DFT results

Q: What does r²SCAN give for Zr<sub>3</sub>NiRhAuAl<sub>3</sub> (P-6)?
A: The theoretical VBM–CBM gap is 0.0 eV.

Task: estimate the r2SCAN+rVV10 result for C<sub>18</sub>H<sub>14</sub>BrNO (P2<sub>1</sub>).
Answer: theoretical VBM–CBM gap 1.9 eV

Task: estimate the HSE06 result for Ba2TmInSe5 (Cmc21) (remark: 4f levels left out).
Answer: theoretical VBM–CBM gap 2.1 eV

Q: What does HSE06 give for CaFe<sub>2</sub>As<sub>2</sub> (I4/mmm)?
A: The theoretical VBM–CBM gap is 0.1 eV.

Task: estimate the HSE06 result for ZrSnSe<sub>3</sub>S (Pmn2<sub>1</sub>).
Answer: theoretical VBM–CBM gap 0.2 eV

Task: estimate the HSE06 result for BaSrTiSe<sub>4</sub> (P2<sub>1</sub>/m).
Answer: theoretical VBM–CBM gap 2.6 eV

Task: estimate the r²SCAN result for Mn<sub>2</sub>RhPt (P4/mmm).
Answer: theoretical VBM–CBM gap 0.0 eV

Q: What does HSE06 give for BaGa<sub>2</sub>I<sub>8</sub> (C2/m)?
A: The theoretical VBM–CBM gap is 2.9 eV.

Task: estimate the HSE06 result for Mg<sub>3</sub>Cr<sub>2</sub>Si<sub>3</sub>O<sub>12</sub> (Ia-3d).
Answer: theoretical VBM–CBM gap 5.6 eV

Q: What does HSE06 give for SrZrSiO<sub>5</sub> (C2/c)?
A: The theoretical VBM–CBM gap is 6.1 eV.

Q: What does HSE06 give for Hf<sub>4</sub>ZrN<sub>4</sub> (I4/m)?
A: The theoretical VBM–CBM gap is 0.0 eV.

Task: estimate the r2SCAN+rVV10 result for HfVSe<sub>4</sub> (P2/m).
Answer: theoretical VBM–CBM gap 0.0 eV